First-principles data

When ordered Mg0.5Zn0.5S in Pna21 is calculated with r²SCAN, the average on-site IFC (Mg) is 114 N/m, the average on-site IFC (Zn) is 108 N/m and the average on-site IFC (S) is 140 N/m.
When Sc3Rh4In in R-3m is calculated with r²SCAN, the ρ(300 K) is 18 μΩ cm.
When Hf3BN2 in Immm is calculated with r²SCAN, the average on-site IFC (Hf) is 251 N/m, the average on-site IFC (B) is 260 N/m and the average on-site IFC (N) is 185 N/m.
When YBO3 in P-1 is calculated with r²SCAN, the root-mean-square displacement of yttrium atoms along a at 298 K is 0.066 angstrom, the Y rms displacement from equilibrium along b, ⟨u_b²⟩^(1/2), at 298 K is 0.063 angstrom, the r.m.s. amplitude of thermal vibration of Y along the c-axis at T = 298 K is 0.065 angstrom, the root-mean-square displacement of boron atoms along a at 298 K is 0.070 angstrom, the B rms displacement from equilibrium along b, ⟨u_b²⟩^(1/2), at 298 K is 0.070 angstrom and the r.m.s. amplitude of thermal vibration of B along the c-axis at T = 298 K is 0.070 angstrom.